DFT results

| Compound | Space group | Case | Theory | Remark | Result |
|---|---|---|---|---|---|
| CdMg$_5$ | Amm2, #38 | - | r²SCAN | doubtful | DOS near E$_F$ (about ±0.2 eV) 0.307 states/eV per atom |
| LiTmS2 | R-3m | - | PET-OMat-S (machine-learned potential) | - | bulk elastic modulus 50 GPa |
| C2Cl4N3P | Cmcm | - | LDA | - | lowest optical-branch frequency at the BZ center (negative for an imaginary mode) 39.15 cm^-1 |
| AlRbPH | P6$_3$mc, #186 | - | GGA-PBEsol | - | calculated minimum direct band gap 2.543 eV |
| FeNi7B4 | Cmm2 | - | HSE | - | calculated bandgap energy 0.00 eV |
| SnZrSi$_2$O$_8$ | I$\bar{4}$, #82 | (001)-plane biaxial strain: +3% | GGA-PBEsol | - | median energy of optical transitions 8.689 eV; E(ε) − E(0) 22.78 meV/atom; average in-plane stress (σ$_{xx}$ + σ$_{yy}$)/2 (tensile > 0) 12.13 GPa |
| Cu$_5$Ag$_6$Co | Immm, #71 | - | PET-OMat-S (machine-learned potential) | without LO-TO splitting | highest optical phonon frequency at Γ 200 cm^-1 |
| Fe$_6$PtMn | P$\bar{6}$m2, #187 | - | HSEsol | - | magnetic moment per atom 2.84 Bohr magnetons per atom |
| Co2Pt | Cmcm | -3.6% uniaxial strain along [100], other dimensions held | LDA | - | DOS near E$_F$ (about ±0.2 eV) 0.811 states/eV per atom; spin polarization P close to the Fermi level -49.70 %; largest atomic spin magnetic moment 1.682 μ_B; magnetocrystalline anisotropy energy E$_{MCA}$ (positive favors an easy axis) 0.301 meV/atom; MAE per unit volume (positive for easy-axis anisotropy) 4.248 MJ/m³; atomic orbital magnetic moment (most magnetic element) 0.041 μ_B |
| Ag$_2$GeSSe$_2$ | Cmc2$_1$, #36 | (001)-plane biaxial strain: -1.2% | r²SCAN | - | mean atomic volume 24.1 Å3/atom |
| AuCaAs | I4$_1$md, #109 | - | mBEEF | - | heat of formation -0.98 eV atom⁻¹ |
| Rb$_3$CsP$_2$Br$_{10}$ | Pmm2, #25 | - | r2SCAN+D3(BJ) | - | harmonic mean of the directional hole effective masses 1.685 m0 |
| AlHfS$_2$ | R$\bar{3}$m, #166 | - | WC | - | calculated bandgap energy 0.00 eV |
| Ni$_6$PdCo | P$\bar{6}$m2, #187 | - | PET-OMat-S (machine-learned potential) | - | heat of formation 0.05 eV atom⁻¹ |
| ZnSiO$_3$ | R3c, #161 | - | GGA-PBEsol | - | calculated bandgap energy 3.67 eV |
| Co2IrPd | P21/m | - | PET-OMat-S (machine-learned potential) | - | polycrystalline shear modulus in the Voigt-Reuss-Hill approximation 91.56 GPa; Young's modulus E in the Hill approximation 238.5 GPa; Poisson's ratio (Hill) 0.302; aggregate compressional wave velocity V$_P$ 4.958 km/s; v$_t$ (polycrystal) 2.639 km/s; Θ$_D$ (elastic) 371.9 K |
| Ti3HfSSe7 | Cm | on the lattice of Sn3HfSSe7 | rVV10 | doubtful: the cells may differ in a second way, such as a distortion that only some of them made, so their differences needn't come from the stated change | calculated bandgap energy 0.29 eV |
| Ga$_5$AuRu$_4$ | P4/mmm, #123 | - | PET-MAD-S 1.6 (machine-learned potential) | - | polycrystalline shear modulus in the Voigt-Reuss-Hill approximation 65.44 GPa; Young's modulus E in the Hill approximation 173.6 GPa; single-crystal elastic constant C11 266.0 GPa; single-crystal elastic constant C12 114.2 GPa; single-crystal elastic constant C13 113.9 GPa; single-crystal elastic constant C33 286.9 GPa |
| Gd$_2$B$_3$C$_2$ | Cmmm, #65 | -0.75% strain applied along the [001] axis | PBEsol+U | - | magnetic moment per atom 2.05 Bohr magnetons per atom |
| SnCu$_2$Mn | I4/mmm, #139 | - | PBEsol+DMFT | not the ground state | calculated bandgap energy 0.00 eV |
| Mn$_5$Zr$_4$Y | P4/mmm, #123 | - | PET-OMat-S (machine-learned potential) | - | heat of formation -0.01 eV atom⁻¹ |
| Ta2WMoSe8 | P-6m2 | +0.8% uniaxial strain along [11-20] | r2SCAN+D3(BJ) | - | DOS near E$_F$ (about ±0.4 eV) 0.349 states/eV per atom; E(ε) − E(0) 0.655 meV/atom; tension-positive uniaxial stress 1.276 GPa |
| In$_2$Cu$_9$Ge | I4/mmm, #139 | I4/mmm ordering, 67% unlike pairs | SG4 | doubtful: it includes the strain energy of another functional's geometry | heat of formation 0.00 eV atom⁻¹ |
| FeBaSbO$_6$ | P312, #149 | - | r²SCAN | - | harmonic mean of the directional hole effective masses 2.119 m0; largest atomic spin magnetic moment 2.547 μ_B; median energy of optical transitions 4.047 eV |